First-principles data

## La$_2$NiZrO$_6$ in R-3, #148, in the unit cell of La$_2$NiTiO$_6$
PBEsol results
net moment: 0.20 μB/atom

## FeSnPb in Ima2, #46, in the unit cell of RuSnPb
HSE06 results
net moment: 0.88 μB/atom

## Mn$_3$CdO$_4$ in Pmmm, #47, in the unit cell of Mg$_3$CdO$_4$
r2SCAN results
net moment: 1.88 μB/atom

## 1T-VSe2 in P-3m1, at 0.5 GPa
r²SCAN+D3(BJ) results
net moment: 0.36 μB/atom

## PuNi$_5$ in P6/mmm, #191, +1% (0001) biaxial strain
mBEEF results
net moment: 0.99 μB/atom

## Fe$_4$Ir$_2$GaGe in P-4m2, #115
optB86b-vdW results
net moment: 1.22 μB/atom

## Mn$_2$B$_3$ in Cmcm, #63, AFM, alternating (001) planes
PBEsol results
net moment: 0.00 μB/atom

## Cu6Fe2SnS8 in P-4m2, +1.5% biaxial strain in the (001) plane
r2SCAN results
remark: not the ground state
net moment: 0.43 μB/atom

## FePt$_6$Pd in P4/mmm, #123
LDA results
net moment: 0.54 μB/atom

## TiFeGa in I4mm, #107
BLYP results
net moment: 0.28 μB/atom

## CeIrSn$_3$ in I4mm, #107
PBEsol results
net moment: 0.19 μB/atom

## KReBr$_6$ in R-3, #148, -3% (0001) biaxial strain
PBEsol results
net moment: 0.25 μB/atom

## RhCo$_3$Ni$_2$Cu$_6$ in I4/mmm, #139
r2SCAN results
net moment: 0.69 μB/atom

## Fe$_2$MnPt in Fm-3m, #225
rVV10 results
net moment: 2.24 μB/atom

## Zr4CrCN4 in I4mm
r2SCAN results
net moment: 0.31 μB/atom

## CoPtAl2 in P21
r2SCAN results
net moment: 0.26 μB/atom